## amorphous Si3N4 with 4.3 NH2 and 4.3 NH per nm², reaction [CH3O3S]* + MoO2Cl2 → Cl* + [CH3O3S]MoO2Cl at a full inhibitor layer of methanesulfonic acid (bound by MeSO3H + NH2* → CH3SO3* + NH3; 3.4 per nm²), 1.16 nm² cell, gas at 10 Pa
transition-state theory on ωB97M-V//r2SCAN+rVV10 results
remark: not checked against measurements; from a constrained structure, not a true saddle; its edge-sharing tetrahedra may be unusually reactive; one patch of a glass that a learned potential made; the slab has a lower form; with estimated vibrations
log k (base 10, k in s⁻¹) for the surface reaction from the adsorbed state at 400 °C: -5.1